Computed values

We ran r²SCAN on Mg₂GaCr₃S₈ [R-3m] and found that its mean atoms-in-molecules (AIM) charge on Mg is 1.67 e, its mean atoms-in-molecules (AIM) charge on Ga is 1.40 e, its mean atoms-in-molecules (AIM) charge on Cr is 1.44 e and its mean atoms-in-molecules (AIM) charge on S is -1.13 e. As measured, Sc2O3 (Ia-3) has a band gap of 6.0 eV (cubic) and a band gap of 5.7 eV. When bixbyite scandium oxide is calculated with HSE06, the calculated Eg^dir is 5.69 eV and the calculated SOC-corrected band gap is 5.68 eV.